Simulation summary

Q: What does DD-r2SCANH with spin-orbit coupling give for MgMo2O7 [P21/c, No. 14]?
A: The difference between the lowest direct and fundamental band gaps (E_dir − E_g) in DD-r2SCANH is 0.00 eV.